crystal	system	functional	remark	principal ¹¹B hyperfine value (smallest in size) [MHz]	principal ¹¹B hyperfine value (middle in size) [MHz]	principal ¹¹B hyperfine value (largest in size) [MHz]	core-polarization part of the isotropic ¹¹B hyperfine coupling [MHz]
zincblende BN	(Si_B–V_B) defect complex, charge -1, spin 1/2, about Cs symmetry, nucleus: B with 4 N at 1.52 to 1.58 Å, 1.52 Å from the atom with the most spin, mean of 2 alike	HSE06	in a test radical the isotropic part was over 25% off the all-electron value	-14.4	-23.3	-24.1	2.22